{"compound": "unsupported 8-cation-layer (011) slab cleaved from ferroelectric o-Hf0.5Zr0.5O2 (Pca21)", "system": "c as the polar axis, Hf layers alternating with Zr layers, 37 Å² surface cell with 3 H2O added to each side and 1 H⁺ removed from the positive side and placed on the negative side", "method": "LDA on r²SCAN+rVV10 geometries", "remark": "not checked against measurements; some molecules are loosely bound and turn easily; sensitive to the arrangement of H", "vacuum level difference between the polar faces (positive minus negative) [eV]": -0.71}